DFT results

formula & space group & system & theory & result \\
\hline
Fe6SiGe2(10-10) surface & #189 & 5.6 Å thick film & HSEsol & DOS within ~0.2 eV of EF 0.291 states/eV per atom; spin polarization near EF 1.98 %; maximum spin magnetic moment on a single atom 3.065 Bohr magnetons \\
intermetallic RhSn4 & #68 & - & GGA-PBEsol & DOS within ~0.2 eV of EF 0.394 states/eV per atom; Hill-averaged shear modulus GH 32.64 GPa; Young's modulus E in the Hill approximation 85.87 GPa; isotropic Poisson ratio (VRH) 0.315; longitudinal sound speed in the polycrystalline material 3.786 km s⁻¹; polycrystalline shear wave velocity 1.966 km s⁻¹ \\
La2YRhPd2Sn3 & Amm2 & (010) surface, 13.1 Å film & HISS & DOS within ~0.2 eV of EF 0.337 states/eV per atom \\
zirconium monogermanide(010) surface & #63 & 15.1 Å thick film & HSE06 hybrid DFT & DOS within ~0.2 eV of EF 0.428 states/eV per atom \\